At the ωB97M-V/SMD//B3LYP-D4 level, the intermediate formed during In–N scission of In(NH<sub>2</sub>)<sub>2</sub>(NH<sub>3</sub>)-NHIn(NH<sub>2</sub>)<sub>2</sub>(NH<sub>3</sub>) (InN model cluster) by HF<sub>2</sub>⁻ in water (3 further explicit waters, etchant at 1 mol/L, a path on which the metal first binds the new group; at this point: with the bond whole and a new group other than water on the metal) shows a Wiberg index of the scissile In–N bond to the leaving group of 0.41, a central In atomic charge (IAO) of 1.46 e and an IAO charge q(N) of the leaving atom of -1.01 e.